Computed values

| Crystal | Space group | Functional | Total magnetic moment per atom [μB/atom] |
|---|---|---|---|
| AgZnGaS3 | Cc | DFT (r2SCAN) | 0.0 |
| monoclinic As2PtSr2 | C2/m | DFT (r2SCAN) | 0.0 |